compound  symmetry  method  result
KPtH3  P6_3/mmc  PET-OMat-S (machine-learned potential)  elastic stiffness c44 4.17 GPa; Voigt-Reuss-Hill Poisson ratio ν_VRH 0.291
Hf5Mn3  P4/mmm  PET-OMat-S (machine-learned potential)  elastic stiffness c44 21.88 GPa; Voigt-Reuss-Hill Poisson ratio ν_VRH 0.366; isotropic aggregate V_P 3.600 km/s; speed of sound (shear waves, polycrystal) 1.653 km/s; elastic Debye temperature θ_D 213.8 K